Q: What does HISS give for a (11-20) slab of V3Cr4 [#160] (slab thickness = 6.1 Å)?
A: The average DOS within approximately ±0.2 eV of the Fermi level is 0.728 states/eV per atom.

Q: What does AM05 give for the (10-10) surface of Y2ZrZn3 [P-3m1] (16.8 Å film)?
A: The average DOS within approximately ±0.2 eV of the Fermi level is 1.040 states/eV per atom.

Q: What does rMS-RPBEl give for a sheet of ScHfTe4 [P2/m] (1 layer)?
A: The average DOS within approximately ±0.2 eV of the Fermi level is 0.320 states/eV per atom.

Task: estimate the v2-sregTM result for the (110) surface of TiVC [I-42d] (7.3 Å film) (remark: doubtful: the cells may be in different spin or electronic states, so their differences needn't come from the stated change).
Answer: average DOS within approximately ±0.2 eV of the Fermi level 0.768 states/eV per atom

Task: estimate the PBEsol result for a (10-10) slab of ScPt3Al2 [#194] (slab thickness = 7.4 Å).
Answer: average DOS within approximately ±0.2 eV of the Fermi level 0.662 states/eV per atom

Task: estimate the HSE06 result for IrCo4Al5 [#123].
Answer: average DOS within approximately ±0.2 eV of the Fermi level 0.231 states/eV per atom

Task: estimate the optPBE-vdW result for ZrAuGa [#186].
Answer: average DOS within approximately ±0.2 eV of the Fermi level 0.316 states/eV per atom

Task: estimate the PBEsol result for a film with its surfaces parallel to the (100) planes of Fe2Pd8Ag (roughly 13 angstroms thick, using the ordered phase's crystallographic axes).
Answer: average DOS within approximately ±0.2 eV of the Fermi level 0.784 states/eV per atom, near-EF spin polarization -38.26 % and max. atomic spin moment ms 3.405 μ_B